Task: estimate the transition-state theory on r²SCAN+rVV10 result for methoxo(methyl)bis(methylcyclopentadienyl)hafnium adsorbed on a full inhibitor layer of acetylacetone (enol) (bound by Hacac + OH* → C5H7O2* + H2O; 3.3 per nm²) on amorphous HfO2 with 6.7 OH per 100 Å² of surface (10 Pa gas pressure, 1.19 nm² cell) (remark: not checked against measurements; one patch of a glass that a learned potential made; with estimated vibrations).
Answer: log10(θ) at adsorption-desorption equilibrium for the intact molecule, 250 °C, reactions ignored -8.6

Q: What does r²SCAN on r²SCAN+rVV10 geometries give for a B atom (in B2H5; bonded to 3 H and B, and to Si of the surface) of the adsorbed product of the step Si-H* + B2H6 → Si-B2H5* + H2 on dimerized Si(100) (2×1) with a monolayer of H, one on each dimer atom (0.85 nm⁻² coverage) (remark: the product may have lower forms; less sure, as electrons probably drifted into a level that the hole pulls down)?
A: The final-state Bader charge of B, including the core-hole charge is -0.54 e and the ΔN_Bader of the adsorbate (core-hole state minus ground state, overestimates charge transfer) is 0.58.

Q: What does transition-state theory on optB88-vdW//r²SCAN+rVV10 give for Mo(CO)6 adsorbed on a full inhibitor layer of bis(dimethylamino)dimethylsilane (bound by SiMe2(NMe2)2 + H* → SiC4H12N* + C2H7N; 2.1 per nm²) on amorphous SiO2 with 4.1 OH per 100 Å² of surface (A = 1.45 nm² per cell) (remark: not checked against measurements; one patch of a glass that a learned potential made; the slab has a lower form; with estimated vibrations)?
A: The Arrhenius Ea for molecular desorption at 250 °C is 0.65 eV, the decadic logarithm of the molecular desorption rate constant in s⁻¹ at 150 °C is 8.7, the decadic logarithm of the molecular desorption rate constant in s⁻¹ at 250 °C is 10.2 and the decadic logarithm of the molecular desorption rate constant in s⁻¹ at 350 °C is 11.2.

Task: estimate the harmonic transition-state theory on rev-vdW-DF2 result for the dissociation step *CCCCC → *CCCC + *C on the (0001) facet of Ru (remark: this method missed its lab check on barriers).
Answer: log10(k1/s⁻¹), forward step, T = 200 °C 2.1, log10(k1/s⁻¹), forward step, T = 300 °C 4.0, log10(k1/s⁻¹), forward step, T = 400 °C 5.4 and log10 of the site-normalized backward rate constant in s⁻¹ at unit coverages, 300 °C 2.1

Task: estimate the DFT (r2SCAN) result for a vacancy of Al in wurtzite AlN (P63mc) (net spin 3 μB at charge 0 and 2 μB at charge -1) (remark: from an extrapolated curve; such barriers missed their lab check, and real ones can be far lower).
Answer: hole capture barrier Eb (classical, CCD, initial charge state q = -1) 0.53 eV

Q: What does DFT (r2SCAN) give for an O atom (bonded to 2 In, 1 Ga and 1 Zn; to 1 In, 1 Ga and 1 Zn without the defect; 2.78 Å from the defect) at an O vacancy holding two H (charge 0; as two H on metals; the missing O was bonded to 3 In and 1 Zn; nearest metals In at 2.1 Å, In at 2.3 Å, Zn at 2.3 Å, In at 2.4 Å and Zn at 2.9 Å) in amorphous-phase InGaZnO4 (remark: such values missed their lab check; a learned potential made the glass; includes a lasting rearrangement of the glass)?
A: The oxygen-17 quadrupolar coupling C_Q is -2.01 MHz and the asymmetry parameter of the nuclear quadrupole interaction is 0.87.

Q: What does PBEsol on r²SCAN geometries give for Ti-site P in amorphous TiN (averaged over sites) (remark: not checked against measurements; a learned potential made the glass; some hops differ from the host atom's; only 2 sites gave a value; sites were chosen for an easy hop of the host's atom)?
A: The E_bind to an adjacent Ti vacancy (> 0 for attraction) is 0.56 eV and the vacancy-hop activation energy relative to Ti self-diffusion (migration barrier difference minus binding energy) is -0.45 eV.

Q: What does DFT (r2SCAN) give for cubic CoSi2 (cobalt disilicide) (Fm-3m, No. 225) (C1 (fluorite) structure, fully relaxed tensile deformation in the [221] direction)?
A: The strain perpendicular to both the pulling direction and [1-10] at 12.5% axial extension is -4.4 %.